[r2SCAN] Ge3 Ta1 Ti4 (I4/mcm, no. 140): density of states within about 0.4 eV of the Fermi energy = 0.748 states/eV per atom
[r2SCAN] Al4 Co2 Ru3 Ta1 (Amm2, no. 38): density of states within about 0.4 eV of the Fermi energy = 0.342 states/eV per atom, degree of spin polarisation around EF = -3.51 %, largest single-site spin moment (m_max) = 0.484 Bohr magnetons